## the gas-phase dissociative electron attachment e⁻ + SbS2 → SbS⁻ + S
CCSD(T)//ωB97X-D3(BJ) results
remark: not checked against measurements
thermochemical reaction threshold ΔE(0 K): 0.64 eV

## gas-phase dissociative electron attachment e⁻ + HfCpMe → HfMe⁻ + Cp
CCSD(T)//ωB97X-D3(BJ) results
remark: not checked against measurements
thermochemical reaction threshold ΔE(0 K): 4.23 eV

## gas-phase dissociative ionization e⁻ + SiH(NHMe) → Si(NHMe) + H⁺ + 2 e⁻
B2GP-PLYP-D3(BJ)//ωB97X-D3(BJ) results
remark: not checked against measurements
thermochemical reaction threshold ΔE(0 K): 16.70 eV

## the gas-phase dissociative electron attachment e⁻ + AcOnBu → nBu⁻ + OAc, parent molecule: butyl acetate
r²SCAN-D4//ωB97X-D3(BJ) results
remark: not checked against measurements
thermochemical reaction threshold ΔE(0 K): 3.46 eV

## Cl⁻ + GaCl2(C2H4)⁺ ion-pair channel of gas-phase GaCl3(C2H4) under electron impact
ωB97M-V//ωB97X-D3(BJ) results
remark: not checked against measurements
thermochemical reaction threshold ΔE(0 K): 7.65 eV

## gas-phase dissociative ionization e⁻ + MeSH → SMe + H⁺ + 2 e⁻, parent molecule: methanethiol
CCSD(T)//ωB97X-D3(BJ) results
remark: not checked against measurements
thermochemical reaction threshold ΔE(0 K): 17.26 eV

## gas-phase ion-pair formation e⁻ + ZnEt(nPr) → Zn(nPr)⁺ + C2H5⁻ + e⁻
B2GP-PLYP-D3(BJ)//ωB97X-D3(BJ) results
remark: not checked against measurements
thermochemical reaction threshold ΔE(0 K): 9.88 eV

## the gas-phase ion-pair formation e⁻ + CFClBrI → CFClBr⁺ + I⁻ + e⁻
r²SCAN-D4//ωB97X-D3(BJ) results
remark: not checked against measurements
thermochemical reaction threshold ΔE(0 K): 6.81 eV